| formula | space group | case | method | remark | result |
|---|---|---|---|---|---|
| Y₂Au₃Zn₄Al | C222, #21 | cadmium incorporated on the gold sublattice (CdAu) (8-fold site), substitution level 1/9 | HSE06 | - | D(E) averaged from about 0.4 eV below to about 0.4 eV above EF 0.389 states/eV per atom |
| V3Ni5 | Pbam | Zr substituting for V (next to 8 Ni and 4 V), 1 in 12 | PBEsol | - | D(E) averaged from about 0.4 eV below to about 0.4 eV above EF 1.073 states/eV per atom |
| CaAgCu₄ | I4̄m2, #119 | - | r2SCAN | - | D(E) averaged from about 0.4 eV below to about 0.4 eV above EF 0.403 states/eV per atom; Hill-averaged shear modulus GH 31.98 GPa; VRH-averaged elastic modulus E 86.71 GPa; elastic stiffness c11 142.9 GPa; elastic stiffness c12 78.63 GPa; elastic stiffness c13 79.75 GPa |
| Ir4Pt5 | I4/mmm | - | HSE06 | - | D(E) averaged from about 0.4 eV below to about 0.4 eV above EF 1.075 states/eV per atom |
| LaScTiIr₂ | I4̄m2, #119 | lutetium incorporated on the scandium sublattice (LuSc), substitution level 1/5 | HSE06 | - | D(E) averaged from about 0.4 eV below to about 0.4 eV above EF 0.723 states/eV per atom |
| BaNbP₂O₈ | C2/m, #12 | sulfur incorporated on the oxygen sublattice (SO) (site 2 of 3), substitution level 1/24 | HSE06 | doubtful: the average over energy may be far from the value at the Fermi level itself, and can even change the other way | D(E) averaged from about 0.4 eV below to about 0.4 eV above EF 0.174 states/eV per atom |
| Mg₄IrCu | I422, #97 | cadmium incorporated on the magnesium sublattice (CdMg), substitution level 1/32 | r2SCAN | - | D(E) averaged from about 0.4 eV below to about 0.4 eV above EF 0.263 states/eV per atom |
| Sr₅BiAs₂ | I4/mcm, #140 | neutral arsenic monovacancy (VAs), 32-atom supercell | HSE06 | - | D(E) averaged from about 0.4 eV below to about 0.4 eV above EF 0.292 states/eV per atom |
| Pd₅In | R32, #155 | gold incorporated on the palladium sublattice (AuPd) (next to 2 In and 10 Pd), substitution level 1/20 | r²SCAN+rVV10 | doubtful | D(E) averaged from about 0.4 eV below to about 0.4 eV above EF 0.748 states/eV per atom |
| CaYNi4Si4 | Cmmm | - | r²SCAN+rVV10 | - | D(E) averaged from about 0.4 eV below to about 0.4 eV above EF 0.596 states/eV per atom |
| HfTiInAl | P4mm, #99 | neutral titanium-on-hafnium antisite (TiHf), 32-atom supercell | PBEsol | - | D(E) averaged from about 0.4 eV below to about 0.4 eV above EF 0.773 states/eV per atom |
| NiAs-type SnCu | - | arsenic incorporated on the copper sublattice (AsCu), 25% As doping | optB86b-vdW | - | D(E) averaged from about 0.4 eV below to about 0.4 eV above EF 0.410 states/eV per atom |
| CaAl₃Ge | P1, #1 | yttrium incorporated on the calcium sublattice (YCa), substitution level 1/5 | GAM | - | D(E) averaged from about 0.4 eV below to about 0.4 eV above EF 0.423 states/eV per atom |
| Hf₁₂TiAl₃ | P4/mmm, #123 | indium incorporated on the aluminum sublattice (InAl) (site 1 of 2), substitution level 1/6 | r2SCAN | - | D(E) averaged from about 0.4 eV below to about 0.4 eV above EF 0.934 states/eV per atom |
| Ca5Mg | P-6m2 | Ag substituting for Mg, 1 in 4 | mBEEF | - | D(E) averaged from about 0.4 eV below to about 0.4 eV above EF 1.027 states/eV per atom |
| NbMo₂RuN₄ | P3m1, #156 | neutral niobium monovacancy (VNb), 32-atom supercell | r2SCAN | - | D(E) averaged from about 0.4 eV below to about 0.4 eV above EF 0.505 states/eV per atom |
| beta-NbPt₃ | - | - | r2SCAN | - | D(E) averaged from about 0.4 eV below to about 0.4 eV above EF 0.473 states/eV per atom |
| AlB2-type YB₂ | - | rhenium incorporated on the yttrium sublattice (ReY), substitution level 1/18 | HSEsol | - | D(E) averaged from about 0.4 eV below to about 0.4 eV above EF 0.220 states/eV per atom |
| Ni₆Cu₂SnPb₁₁ | Pm, #6 | - | SOGGA | - | D(E) averaged from about 0.4 eV below to about 0.4 eV above EF 0.526 states/eV per atom |
| L12 CrNi₃ | Pm3̄m, #221 | molybdenum incorporated on the chromium sublattice (MoCr), substitution level 1/8 | optB88-vdW | - | D(E) averaged from about 0.4 eV below to about 0.4 eV above EF 1.175 states/eV per atom; spin polarization near the Fermi level 62.86 %; total magnetic moment per cell 16.8 μB; maximum local spin moment 2.357 μB |
| Hf3Pd3Zn2 | P63/mcm | Cu substituting for Zn, 1 in 8 | r²SCAN+rVV10 | doubtful: the average over energy may be far from the value at the Fermi level itself, and can even change the other way | D(E) averaged from about 0.4 eV below to about 0.4 eV above EF 0.610 states/eV per atom |
| orthorhombic SrCuO₂ | - | - | SOGGA11 | - | D(E) averaged from about 0.4 eV below to about 0.4 eV above EF 0.188 states/eV per atom |
| Ti2NbRuAl4 | Pmmm | W substituting for Nb, 1 in 4 | r²SCAN+SOC | - | D(E) averaged from about 0.4 eV below to about 0.4 eV above EF 0.604 states/eV per atom |
| V2AlC MAX phase | P63/mmc | Si substituting for C, 1 in 8 | PBEsol | - | D(E) averaged from about 0.4 eV below to about 0.4 eV above EF 0.597 states/eV per atom |
| Ta₂Si | I4/mcm, #140 | beryllium incorporated on the silicon sublattice (BeSi), 12.5% Be doping | HSE06 | - | D(E) averaged from about 0.4 eV below to about 0.4 eV above EF 0.417 states/eV per atom |
| Ba₄Mg₂RhCu | P6̄m2, #187 | neutral copper monovacancy (VCu), 32-atom supercell | PBEsol | - | D(E) averaged from about 0.4 eV below to about 0.4 eV above EF 0.890 states/eV per atom |
| La2AgGa2 | C2/m | neutral La vacancy (11-fold site), 30-atom cell | r²SCAN+SOC | - | D(E) averaged from about 0.4 eV below to about 0.4 eV above EF 0.735 states/eV per atom |
| V₄C₂PS | P6̄m2, #187 | neutral sulfur monovacancy (v(S)), 32-atom supercell | r²SCAN-L | - | D(E) averaged from about 0.4 eV below to about 0.4 eV above EF 0.590 states/eV per atom |
| TaSnS2Se2 | P-3m1 | - | r²SCAN+D3(BJ) | - | D(E) averaged from about 0.4 eV below to about 0.4 eV above EF 0.288 states/eV per atom |
| 1T-TiSe₂ | - | magnesium incorporated on the titanium sublattice (MgTi), substitution level 1/9 | vdW-DF3-opt1 | - | D(E) averaged from about 0.4 eV below to about 0.4 eV above EF 0.298 states/eV per atom |
| Ba₂Ag₄InSn₃ | C222, #21 | aluminum incorporated on the tin sublattice (AlSn) (5-fold site), substitution level 1/9 | LDA | - | D(E) averaged from about 0.4 eV below to about 0.4 eV above EF 0.511 states/eV per atom |
| ZrVSe4 | P2/m | - | r²SCAN+D3(BJ) | - | D(E) averaged from about 0.4 eV below to about 0.4 eV above EF 0.436 states/eV per atom; spin polarization near the Fermi level 70.48 %; maximum local spin moment 1.454 μB |